{"compound": "bare GaN(10-10)", "system": "B atom (in BCl2; bonded to 2 Cl, and to N of the surface) of reacted BCl3 (split into BCl2 (on N) and Cl (on Ga)), coverage 1.01 per nm²", "method": "r²SCAN+rVV10", "remark": "other products may be lower", "d(B–Cl) [angstrom]": 1.79, "d(B–N_surf) [angstrom]": 1.40, "height relative to the topmost heavy atom of the surface before adsorption [angstrom]": 1.4}
{"compound": "hydroxylated α-Al2O3(0001), with 15.3 bridging OH per nm²", "system": "B atom (in BCl; bonded to Cl, and to 2 O of the surface) of the adsorbed product of the step O-H* + O-BCl2* → (O)2BCl* + HCl (earlier: BCl3 binds at O-H and loses Cl as HCl), coverage 0.73 per nm²", "method": "r²SCAN+rVV10", "remark": "the product may have lower forms", "d(B–Cl) [angstrom]": 1.79, "shortest B–O bond length to the surface [angstrom]": 1.34, "d_max(B–O) to the surface [angstrom]": 1.37, "height relative to the topmost heavy atom of the surface before adsorption [angstrom]": 0.7}